{"formula": "hydroxyl-terminated bixbyite In2O3(111) with 3.4 bridging OH groups per square nanometer", "case": "F atom (in F5W; bonded to W; F-W 1.84 Å; one of 2 alike) of the adsorbed product of the step O-H* + WF6 → O-WF5* + HF, θ = 0.56 nm⁻²", "xc": "r²SCAN on r²SCAN+rVV10 geometries", "remark": "the product may have lower forms; less sure, as electrons probably drifted into a level that the hole pulls down", "QTAIM charge of F in the presence of the core hole, including the hole's charge [e]": 0.06, "increase in the adsorbate's Bader electron population with the core hole (an overestimate of the charge transfer)": 0.36}
{"formula": "hydrogen-terminated germanium (111) with one Ge-H bond per top-layer atom", "case": "etch step (*Ge)SiHCl2 → *GeH + SiCl2(g) (SiCl2 leaving), 1.25 nm² supercell", "xc": "r²SCAN+rVV10", "remark": "its k-points omit Γ, so the gap may be too wide", "lowest unoccupied energy level of the slab relative to vacuum after the reaction step and removal of any gaseous product [eV]": -3.20}
{"formula": "P-4m2 GaAlAs2 with 3.4×10²⁰ Cd atoms/cm³ occupying 3.12% of the Al positions", "case": "periodically doped ordered alloy, neutral impurities, r2SCAN cell parameters from before doping, excluding SOC", "xc": "TASK on r²SCAN geometries", "remark": "not checked against measurements", "Fermi level depth below the valence band maximum (undoped host, rigid-band approximation, same hole concentration) [eV]": 0.126, "rigid-band density of states at the Fermi level of the undoped host at the same hole concentration [per eV per cm³]": 4.5e+21}
{"formula": "excess Rh atom in non-crystalline Al2SiO5", "case": "charge +2, Fermi level at the gap centre, ⟨lowest-energy site⟩ averaged over the simulation cells", "xc": "r2SCAN meta-GGA", "remark": "not checked against measurements; a learned potential made the glass", "formation energy in the Rh-rich limit (bulk Rh reference) [eV]": 3.89, "solution energy relative to a free rhodium atom [eV]": -1.52}
{"formula": "SiO2/Si0.5Ge0.5(001) system with the in-plane lattice parameter fixed to that of Si", "case": "Si atom (bonded to 3 O at 1.62 to 1.65 Å and 1 Si at 2.58 Å; 1.3 Å from the defect's centre; 1.2 Å into the amorphous SiO2 from the interface) at an O vacancy (charge 0; 0.7 Å into the amorphous SiO2 from the interface) in a stack", "xc": "r²SCAN ΔSCF on HSE06 geometries", "remark": "atoms' shifts narrowly missed their lab check; one small model of the interface; the alloy is an ordered stand-in; the frozen core made Si's shifts 12% too large in test molecules", "XPS binding-energy shift of Si 2p from the same atom's defect-free value [eV]": -1.02}
{"formula": "clean Mo(110)", "case": "ordered monolayer of the alcohol C10H5F17O (R-OH → RO* + ½ H2, R = 1H,1H,2H,2H-perfluorodecyl)", "xc": "BEEF-vdW on rev-vdW-DF2 geometries", "remark": "this kind of calculation missed its lab check", "molecular areal density of lowest energy per molecule (candidates 2.38, 2.86 and 3.58) [molecules/nm²]": 2.86}
{"formula": "α-alumina", "sg": "R-3c", "case": "tungsten interstitial (W_i), spin-polarized, total moment 1 μB at charge state +5 and 0 μB at charge state +4", "xc": "r2SCAN meta-GGA", "remark": "one charge is never the lowest (negative U); the same atoms are lower as another defect; it has rearranged away from the named sites; an unsure charge correction; this method missed its lab check", "(5+/4+) level relative to the valence band maximum [eV]": 1.93, "(5+/4+) level's depth below the conduction band minimum [eV]": 5.22}
{"formula": "clean Al(111)", "case": "Cl atom (bonded to Al of the surface) of the adsorbed product of the step AlCl3 → AlCl2* + Cl*, θ = 0.91 nm⁻²", "xc": "PBEsol ΔSCF on r²SCAN+rVV10 geometries", "remark": "its lab check passed, but had no case like this; the product may have lower forms", "Cl 2p3/2 binding energy (referenced to the Fermi level, calibrated to one measured line) [eV]": 198.14}
{"formula": "reaction 1/2 [Cu(iPr-amd)]2(g) + 1/4 O2(g) → Cu(s) + CH3CH(CH3)NC(CH3)NC(CH3)CH3(g) + 1/2 H2O(g)", "case": "iPr-amd: N,N'-diisopropylacetamidinate", "xc": "rev-vdW-DF2", "remark": "this method missed its lab check, putting depositions too far uphill", "electronic contribution to the reaction energy [eV]": -0.70, "ΔG at 200 °C with each gas at 1 bar [eV]": -1.52, "ΔG at 300 °C with each gas at 1 bar [eV]": -1.67, "ΔG at 400 °C with each gas at 1 bar [eV]": -1.83}
{"formula": "clean Ta(110)", "case": "ordered monolayer of the amine C8H19N (R-NH2 → RNH2*, R = octyl)", "xc": "r²SCAN+rVV10 on rev-vdW-DF2 geometries", "remark": "this kind of calculation missed its lab check", "molecular areal density of lowest energy per molecule (candidates 3.72, 4.35 and 5.21) [molecules/nm²]": 3.72}
{"formula": "3C-SiC", "sg": "F-43m", "case": "C on Si's site next to O on C's site, 3C polytype, charge +1, spin 1/2, about C3v symmetry, nucleus: Si with 4 C at 1.87 to 1.94 Å, 3.05 Å from the atom with the most spin, mean of 6 alike", "xc": "r²SCAN on HSE06 geometries", "local spin population from Voronoi analysis [electrons]": 0.019}
{"formula": "3C-SiC (F-43m) with Be on 1.56% of the Si sites (7.6×10²⁰ cm⁻³)", "case": "periodic array of neutral dopants, at the undoped r2SCAN lattice, site symmetry 3m, no spin-orbit coupling", "xc": "TASK on r²SCAN geometries", "remark": "not checked against measurements; another form is close in energy, and other methods may prefer it; its carriers are neither clearly free nor bound", "magnetic moment per impurity atom [μ_B]": 1.21, "site-projected magnetic moment of Be [μ_B]": 0.04, "magnetic moment on the atoms neighboring Be [μ_B]": 0.46}
{"formula": "wurtzite gallium nitride", "case": "iridium substitutional on gallium (Ir_Ga), charge -1, spin 3/2, about C3v symmetry, nucleus: Ga with 4 N at 1.90 to 1.97 Å, 3.15 Å from the atom with the most spin, mean of 3 alike", "xc": "DD-PBE0 on HSE06 geometries", "remark": "the isotropic part lacks core polarization", "⁶⁹Ga isotropic hyperfine coupling [MHz]": 12.4, "b(⁶⁹Ga) (axial hf term, A∥ = a + 2b) [MHz]": -0.86}
{"formula": "α-quartz SiO2(10-10) with 7.6 vicinal silanols per nm²", "case": "etch step (*O)2SiF2 + HF(g) → (*O)SiF3 + *OH (HF breaking the Si-O back bond, with a neighbouring group of the surface as the proton's relay; once the site has reacted with 1 HF), 1.31 nm² supercell", "xc": "transition-state theory on r²SCAN+rVV10", "remark": "this method missed its lab check on barriers", "log base 10 of the number of barrier crossings per second per open site from the gas at 250 °C and 1 Torr": -3.1, "log base 10 of the number of barrier crossings per second per open site from the gas at 600 °C and 1 Torr": -1.1, "log10 of the rate constant in s⁻¹ for reaction from the adsorbed state at 25 °C": -8.5, "log10 of the rate constant in s⁻¹ for reaction from the adsorbed state at 250 °C": 0.2, "log10 of the rate constant in s⁻¹ for reaction from the adsorbed state at 600 °C": 4.8}
{"formula": "amorphous In-Ga oxide (In:Ga = 1:5)", "case": "O atom (bonded to 1 In and 2 Ga; 3.92 Å from the defect) at an O vacancy holding one H (charge -1; as H on metal; the missing O was bonded to 1 In and 2 Ga; nearest metals In at 1.8 Å, Ga at 2.0 Å, Ga at 2.2 Å, Ga at 3.3 Å and Ga at 3.5 Å)", "xc": "HSE06 on r²SCAN geometries", "remark": "such values missed their lab check; a learned potential made the glass; metals trap two of the electrons, and in HSE06 such forms are almost never as stable as charge +1", "¹⁷O quadrupolar coupling constant C_Q [MHz]": 5.20}
{"formula": "reaction cyclo[CH(Si)CHCHCHCH]* → (Cp)* + Si* on Si-terminated HfSi(210) (axes b < c < a)", "xc": "rev-vdW-DF2", "remark": "this method missed its lab check; the barrier may be too low, as DFT didn't follow the whole path", "reaction barrier measured from the adsorbed reactant [eV]": 0.25}
{"formula": "amorphous In-Ga-Zn oxide (In:Ga:Zn = 1:4:1)", "case": "O atom (bonded to 1 In, 1 Ga and 1 Zn; 2.84 Å from the defect) at an O vacancy holding one H (charge +1; as H on metal; the missing O was bonded to 3 Ga and 1 Zn; nearest metals Ga at 1.8 Å, Ga at 2.0 Å, Ga at 2.4 Å, Zn at 2.6 Å and Ga at 3.6 Å)", "xc": "r2SCAN meta-GGA", "remark": "such values missed their lab check; a learned potential made the glass", "¹⁷O quadrupolar coupling constant C_Q [MHz]": 5.20, "η (EFG)": 0.60}
{"formula": "Zn0.67Mg0.33O with 4.17% cation-site Sn doping compensated by 4.17% cation-site vacancies in the layered-hexagonal (h-BN-type) phase, layers held planar", "case": "fully relaxed Zn28Mg16Sn2O48 supercell, one special quasi-random structure", "xc": "r2SCAN meta-GGA", "remark": "not checked against measurements", "energy above the wurtzite phase [meV per formula unit]": 16.8}
{"formula": "amorphous In-Ga oxide (In:Ga = 3:1)", "case": "O atom (bonded to 4 In at 2.11 to 2.58 Å), defect-free, quenched sample 7", "xc": "r2SCAN meta-GGA", "remark": "such values missed their lab check; a learned potential made the glass", "¹⁷O quadrupolar coupling constant C_Q [MHz]": 3.48, "η (EFG)": 0.62}
{"formula": "Si2H6* → SiH3SiH2* + H* on Ni/Si-terminated NiSi(111) with 1.3 iPr-amd per nm²", "case": "1.54 nm² cell, iPr-amd: N,N'-diisopropylacetamidinate", "xc": "harmonic transition-state theory on rev-vdW-DF2", "remark": "this method missed its lab check on clean surfaces' barriers; an adsorbed state may be short-lived; the layer rearranges into a higher form than its reference, and a lower one may exist; the barrier may be far too high, as the top wasn't joined to the reactant; no saddle, as the path falls straight to the products", "lg(k_fwd/s⁻¹) at 200 °C": 9.9, "lg(k_fwd/s⁻¹) at 300 °C": 10.2, "lg(k_fwd/s⁻¹) at 400 °C": 10.5}
{"formula": "ScAl7N8", "sg": "Cm", "case": "silver substitutional on aluminum (Ag_Al), ordered compound, not a random alloy, Wyckoff site 2a, 4 × N at d_avg = 1.91 Å", "xc": "r²SCAN with HSE06 band edges", "remark": "the carriers may be the host's own; a charge may not be stable", "highest thermodynamically stable charge state [e]": 2}
{"formula": "Ti(N(CH3)2)2Cl2 adsorbed on Si-terminated C54-TiSi2(111) precovered with 3.7 N(CH3)2 per nm²", "case": "1.36 nm² surface supercell", "xc": "r²SCAN+rVV10//rev-vdW-DF2", "remark": "the same calculation in rev-vdW-DF2 missed its lab check on clean surfaces; it binds differently on the clean surface", "change in adsorption energy relative to the clean surface (positive = weaker binding) [eV]": 1.32}
{"formula": "amorphous In-Zn mixed oxide with a molar In-to-Zn ratio of 1:2", "case": "O atom (bonded to 2 In and 2 Zn; 2.41 Å from the defect) at interstitial H (charge -1; as H on metal; nearest metals Zn at 1.8 Å, In at 1.9 Å, In at 2.3 Å, Zn at 2.8 Å and Zn at 3.2 Å)", "xc": "r2SCAN meta-GGA", "remark": "not checked against measurements; a learned potential made the glass; usually not the lowest form at this charge; includes a lasting rearrangement of the glass; without the cell's charged background, about 0.2 eV higher per unit of positive charge; with the core hole its sign may differ", "initial-state O 1s core-level shift (CLS) from the mean O binding energy in the defect-free film [eV]": -0.28, "defect-induced initial-state shift in the O 1s binding energy of the same atom [eV]": -0.29}
{"formula": "wurtzite aluminum nitride", "case": "yttrium-beryllium pair (Y_Al–Be_Al), charge -1, atom: Y with 5 N at 2.13 to 2.75 Å, part of the defect", "xc": "PBEsol ΔSCF on r²SCAN geometries", "remark": "such values missed their lab check, which had only other elements", "Y 3d core-level binding energy shift relative to substitutional Y on the Al site in charge state 0 [eV]": -0.59}
{"formula": "β-Si3N4(0001) with 6.0 NH2 and 6.0 NH per nm²", "case": "band of the Si-N stretch of NH2 bonded to Si (mixed with the motion of the slab's own bonds; 6 modes per cell) at the reacting site before the step N-H* + HfBr4 → N-HfBr3* + HBr, 1.5 nm² cell", "xc": "DFT (PBEsol)", "mean bond distance of the stretching bonds [Å]": 1.732}
{"formula": "a parallel bilayer of H-WTe2 on PtS2 with its upper layer shifted 1/6 of the cell's long diagonal from AbC CaC stacking", "case": "sites lettered from the bottom, anions in capitals, strained to a common lattice, AbC AbA is at 1/3", "xc": "r²SCAN+rVV10", "remark": "not checked against measurements", "energy relative to AbC AbA stacking [meV per unit cell]": 46.36, "spacing of the atomic planes bounding the van der Waals gap [Å]": 3.674, "electrostatic potential jump from the vacuum below to the vacuum above [mV]": 197.7}
{"formula": "chlorine interstitial (Cl_i) in a-In-Ga-Zn-O with In:Ga:Zn = 3:2:1", "case": "site where the -1 charge state is a chloride anion, Cl coordinated to three In atoms at 2.48, 2.60 and 2.77 Å, EF at the conduction band edge, with respect to 1/2 Cl2", "xc": "r2SCAN meta-GGA", "remark": "a learned potential made the glass; not checked against measurements; one site in one model", "formation energy at charge -1 [eV]": -0.62}
{"formula": "bare (110) face of InP", "case": "surface In atom (bonded to 2 P, and to F and Cl of the adsorbate; 0.7 Å below the adsorbate-free surface's top heavy atom) beside reacted ClF3 (split into Cl (on In and P), 2 × F (on In) and F (on P)), θ = 0.68 nm⁻²", "xc": "HSE06 ΔSCF on r²SCAN+rVV10 geometries", "remark": "its lab check passed, but had no case like this; its calibration, in a metal, may not carry over; other products may be lower", "In 3d5/2 core ionization energy (relative to the vacuum level of the surface with no adsorbate, calibrated using one experimental peak) [eV]": 449.90}
{"formula": "O vacancy in the interfacial region between Al2O3 and the In-terminated InAs(001) substrate", "case": "5.6 Å into the amorphous Al2O3 from interface 2, the lower cation-terminated (001) face of InAs against Al2O3, at a site bonded to 2 Al", "xc": "r2SCAN meta-GGA", "remark": "one site in one model; shallow levels aren't counted; includes a wider rearrangement of the stack; a lower structure may be missing", "thermodynamically stable charge state for all Fermi levels in the InAs gap [e]": 2}
{"formula": "cubic yttrium oxide", "case": "oxygen-zirconium pair (O_i–Zr_Y), charge 0, spin 1/2, on the Y site with 6 O at a mean 2.28 Å, about C1 symmetry, nucleus: O with 1 Zr at 2.15 Å and 3 Y at 2.22 to 2.34 Å, 2.51 Å from the atom with the most spin", "xc": "HSE06 hybrid DFT", "remark": "this charge is never the stable one", "¹⁷O Fermi contact term [MHz]": -3.77, "¹⁷O dipolar hyperfine coupling T (A∥ = a_iso + 2T) [MHz]": -3.46, "¹⁷O quadrupole coupling constant [MHz]": -1.77, "quadrupole asymmetry parameter": 0.89, "local spin population from Voronoi analysis [electrons]": 0.017, "s-orbital spin population in the atom's PAW sphere [electrons]": 0.001}
{"formula": "2H-molybdenum disulfide", "sg": "P6_3/mmc", "case": "rhenium-carbon pair (Re_Mo–C_S), 2H polytype, at the measured lattice, charge +1, Cs symmetry, local vibrational mode: the 2nd highest of 3, mainly a stretch of Re-C", "xc": "DFT (PBEsol)", "mode frequency (harmonic) [cm-1]": 622}
{"formula": "amorphous 1:1:4 indium-gallium-zinc oxide", "case": "O atom (of a hydroxyl; neighbours Ga at 1.92 Å (which has 4 O), Zn at 2.11 Å (5 O), Zn at 2.19 Å (4 O); H at 0.987 Å; 0.99 Å from the defect) at interstitial H (charge -1; as a hydroxyl; nearest metals Ga at 2.5 Å, Zn at 2.6 Å, Zn at 2.6 Å, Zn at 2.9 Å and Ga at 2.9 Å)", "xc": "r2SCAN meta-GGA", "remark": "not checked against measurements; a learned potential made the glass; it may ionize in a larger cell; metals trap two of the electrons, and in HSE06 such forms are almost never as stable as charge +1; without the cell's charged background, about 0.2 eV higher per unit of positive charge; with the core hole its sign may differ", "initial-state O 1s core-level shift (CLS) from the mean O binding energy in the defect-free film [eV]": 1.06, "defect-induced initial-state shift in the O 1s binding energy of the same atom [eV]": 0.59}